At the PET-OMat-S (machine-learned potential) level, Sc2InN3 in C2/m (+1.5% uniaxial strain along [001]) shows an energy relative to the unstrained structure of 2.375 meV atom⁻¹ and a uniaxial stress σ (positive in tension) of 4.157 GPa.
At the r2SCAN+D3(BJ) level, Ga2TeSe in R3m ((0001)-plane biaxial strain: -3.6%, cell clamped out of plane) shows an energy relative to the unstrained structure of 27.95 meV atom⁻¹ and an avg. in-plane stress (+ = tension) of -4.810 GPa.
According to rev-vdW-DF2, TiSn3S7Se in P3m1 (under uniaxial strain of -4.5% in the [11-20] direction) has an energy relative to the unstrained structure of 17.75 meV atom⁻¹ and a uniaxial stress σ (positive in tension) of -5.641 GPa.
At the LDA level, Y3In3AlGaN8 in Cm (-1.2% uniaxial strain along [001]) shows an energy relative to the unstrained structure of 1.027 meV atom⁻¹ and a uniaxial stress σ (positive in tension) of -2.162 GPa.
According to GGA-PBE, Zn2As2O7 in C2/m (biaxially strained by +0.5% in the (100) plane) has an energy relative to the unstrained structure of 0.277 meV atom⁻¹ and an avg. in-plane stress (+ = tension) of 0.900 GPa.
According to PET-MAD-S 1.6 (machine-learned potential), Cs2LiAsI6 in P4/mmm (biaxially strained by +2% in the (001) plane) has an energy relative to the unstrained structure of 3.259 meV atom⁻¹ and an avg. in-plane stress (+ = tension) of 0.691 GPa.
At the SevenNet-0 (machine-learned potential) level, ZnSnO2 in Pm (biaxially strained by +0.75% in the (001) plane) shows an energy relative to the unstrained structure of 0.356 meV atom⁻¹ and an avg. in-plane stress (+ = tension) of 0.479 GPa.
At the PET-OMAD-S (machine-learned potential) level, VPO5 in C2/m (+3% shear, axes [010] and [100]) shows an energy relative to the unstrained structure of 0.203 meV atom⁻¹ and a shear stress component of 0.193 GPa.